DFT-PBEsol predicts that Zn4Hg4SeSTe6 (#8) has an energy of mixing from Zn2Hg2SeTe3 and Zn2Hg2STe3 in the P3m1 structure of -0.379 meV/atom.